Computed values

| crystal | symmetry | case | functional | remark | result |
|---|---|---|---|---|---|
| Co at the fcc Rh Σ5 (310)[001] symmetric tilt GB | - | substituting for Rh 0.6 Å from the boundary plane, one solute atom per 0.91 nm² | DFT-r2SCAN | this method missed its lab check | segregation energy relative to a substitutional site in bulk Rh (negative = favorable segregation) -0.04 eV |
| Si | Fd-3m, cubic | ordered alloy with Pb substituting for 1 of 16 Si atoms, neutral Si15Pb cell of symmetry F-43m, in shear on (111) along [11-2], other stresses relaxed | DFT-PBEsol | - | true stress in shear at 1.4% strain 0.64 GPa; true stress in shear at 3.5% strain 1.52 GPa; true stress in shear at 7% strain 2.76 GPa; true stress in shear at 10.5% strain 3.72 GPa; true stress in shear at 14% strain 4.35 GPa; true stress in shear at 17.5% strain 4.78 GPa |
| CH3 adsorbed on N-terminated ε-TaN(10-11) | - | - | r2SCAN+rVV10//rev-vdW-DF2 | the same calculation in rev-vdW-DF2 missed its lab check | adsorbate binding energy (negative = attractive) -2.74 eV; energy of formation from CH4(g) and H2(g) -0.39 eV |
| InGaZnO4 | P2/m, monoclinic | point defect V_Zn, with its cations ordered, net spin 1 μB at charge -1 and 0 μB at charge -2 | DFT-r2SCAN | one charge is never the lowest (negative U); from an extrapolated curve; such values missed their lab check | Franck–Condon relaxation energy in charge state -1 after a vertical transition from charge state -2 0.36 eV; electron–phonon coupling strength (Huang–Rhys factor) in charge state -1, from the geometry of charge state -2 7.0 |
| gas-phase dissociative ionization e⁻ + GeCl2(NMe2) → GeCl(NMe2)⁺ + Cl + 2 e⁻ | - | - | ωB97M-V//ωB97X-D3(BJ) | not checked against measurements | thermochemical reaction threshold ΔE(0 K) 10.27 eV |
| amorphous ZrO2 | - | reaction Zr-O + H2 → Zr-H + H-O of one molecule with one Zr-O bond, at one 2.16 Å bond picked for a low product, with the attacked Zr bonded to 6 O, and the leaving O to 3 Zr at angles of 101° and 102° to the bond, in the product | r2SCAN+rVV10 | a learned potential made the glass; other bonds change too; the attacked bond doesn't fully break | net charge on the attacked Zr by Bader partitioning 2.62 e; AIM charge on the departing oxygen atom -1.36 e; net atomic charge of the molecule's attacking H from Bader analysis -0.56 e; net Bader charge on the transferring H 0.65 e |
| bare TiN(100) | - | reaction Ru(EtCp)2 → C14H17Ru* + H* (by C-H scission, on the surface's metal atoms; Ru(EtCp)2 = bis(ethylcyclopentadienyl)ruthenium), 1.16 nm² cell, gas at 10 Pa | transition-state theory on r2SCAN+rVV10 | this method missed its lab check on sticking probabilities; crowded by its periodic images; its electronic state is in doubt | Ea(from adsorbed state, 250 °C) in the Arrhenius rate law 1.24 eV; base-10 logarithm of the Arrhenius A factor for reaction from the adsorbed precursor state in s⁻¹ at 250 °C 13.2; log10 k_fwd (k_fwd in s⁻¹, adsorbed reactant) at 250 °C 1.2 |
| clean Mo(110) surface | - | Ru atom (in O2Ru; bonded to 2 O, and to 4 Mo of the surface) of reacted RuO4 (split into ORu (on Mo) and 3 × O (on Mo)), coverage 0.89 per nm² | r2SCAN on r2SCAN+rVV10 geometries | other products may be lower | ground-state partial charge on Ru from Bader analysis 0.04 e; net Bader charge of the core-ionized ruthenium atom, core-hole charge included -0.11 e; Bader electrons gained by the adsorbate upon core-hole creation (overestimates the charge transfer) 1.08 |
| a-InGaZnO (In:Ga:Zn = 2:1:2) | - | O atom (bonded to 3 In and 1 Ga at 1.94 to 2.49 Å), defect-free, quenched sample 2 | r2SCAN with semicore states | such values missed their lab check; a learned potential made the glass | ¹⁷O quadrupolar coupling constant C_Q 2.74 MHz |
| decomposition of adsorbed SiBrI2 to adsorbed SiBrI and adsorbed I on the silicon-terminated (10-11) face of hexagonal MoSi2 | - | - | rev-vdW-DF2 | this method missed its lab check; the surface itself rearranges | forward barrier Ea,fwd, referenced to the adsorbed reactant 0.09 eV |
| monoclinic HfO2(-111) hydroxylated to 2.3 bridged and 2.3 terminal OH groups/nm² | - | P atom (bonded to 3 O and C) of intact adsorbed BuPO3H2, coverage 0.76 per nm² | HSE06 ΔSCF on r2SCAN+rVV10 geometries | not checked against measurements; at best metastable, as a reacted form is lower | core-level P 2p3/2 binding-energy shift (relative to P bonded to 3 O and C in gaseous BuPO3H2) -0.72 eV |
| Cl* on Al-terminated γ-TiAl(110) | - | - | RPBE//rev-vdW-DF2 | the same calculation in rev-vdW-DF2 missed its lab check | adsorbate binding energy (negative = attractive) -3.24 eV; energy of formation from HCl(g) and H2(g) -1.04 eV |
| rhombohedral Bi2Te3 | R-3m | F on Te's site, on the 3a site with 6 Bi neighbours at a mean 3.27 Å | DD-RSH-CAM | spin-orbit coupling matters here, and is left out; a charge may not be stable; this method missed its lab check | transition level (−/+) above Ev 0.60 eV; transition level (−/+) below Ec 0.09 eV |
| fluorinated β-Ga2O3(010), θ(F) = 11.6 nm⁻² | - | ligand transfer F* + AlCl(CH3)2 → CH3* + AlFCl(CH3), which hands CH3 to a top Ga atom (originally bonded to 3 F and 2 O), 1.37 nm² cell | RPBE//r2SCAN+rVV10 | r2SCAN+rVV10 missed its lab check on barriers; a higher saddle may lie on the way; the saddle covers only a later part of the step; the saddle covers only part of the step; the saddle may be that of another motion; the surface is metastable, as it has a lower form | backward barrier from the adsorbed product state 0.24 eV |
| zinc-blende GaAs | F-43m | Cl on As's site, neutral, Cl relaxed off the site | DFT-PBEsol | - | Cl–Ga distance for the 2 nearest Ga atoms among the neighbors of Cl and of its initial site 2.43 Å; interatomic distance between Cl and the 3rd through 4th nearest of the gallium atoms neighboring it or its unrelaxed position 2.93 Å |
| rock-salt MgO | - | point defect Pt_Mg | DD-RSH-CAM | - | free-to-bound emission linewidth at 300 K (hole capture in charge state 0) 0.88 eV |